First-principles data

Compound  System  Theory  Result
the second transition state in the aqueous cleavage of the Al-N bond of Al(OH)2(H2O)-NHAl(OH)2(H2O) (a cluster model of AlN) by NH3  3 further explicit waters, etchant at 1 mol/L, a path on which the metal first binds the new group; at this point: Al-N breaks  ωB97M-V/SMD//B3LYP-D4  Al-N Wiberg bond order (bond to the leaving group) 0.11; intrinsic atomic orbital charge on the central Al 1.55 e; intrinsic atomic orbital charge on the leaving N -1.07 e
first transition state in the aqueous cleavage of the Al-N bond of Al(OH)2(H2O)-NHAl(OH)2(H2O) (a cluster model of AlN) by HO2⁻ (keeping its O-O bond)  3 further explicit waters, etchant at 1 mol/L, a path on which the metal first binds the new group; at this point: Al-O forms and 2 H transfers  ωB97M-V/SMD//B3LYP-D4  Al-N Wiberg bond order (bond to the leaving group) 0.40; intrinsic atomic orbital charge on the central Al 1.44 e; intrinsic atomic orbital charge on the leaving N -1.05 e; Al-O Wiberg bond order (forming bond) 0.38
intermediate in the aqueous cleavage of the Al-N bond of [Al(OH)3-NH2]⁻ (a cluster model of AlN in an alkali) by HF with H3O⁺  3 further explicit waters, etchant at 1 mol/L, its parts already together, a path on which the metal first binds the new group; at this point: with the bond whole and a new group other than water on the metal  ωB97M-V/SMD//B3LYP-D4  Al-N Wiberg bond order (bond to the leaving group) 0.34; intrinsic atomic orbital charge on the central Al 1.51 e; intrinsic atomic orbital charge on the leaving N -0.80 e; Al-F Wiberg bond order (new bond) 0.51